{"formula": "amorphous SiO2 with 4.1 OH per nm²", "case": "band of the O-H stretch of OH bonded to Hf (the lower in wavenumber of 2 such; one mode per cell) at the reacting site before the step O-H* + O-Hf(OH)3* → (O)2Hf(OH)2* + H2O (earlier: HfCl4 binds at O-H and loses Cl as HCl, then H2O replaces the grafted group's Cl with OH, releasing HCl (three times)), 1.5 nm² cell", "xc": "PBEsol", "remark": "not checked against measurements; one small patch, and a learned potential made the glass", "IIR per cell (E ⊥ surface) [km/mol]": 33}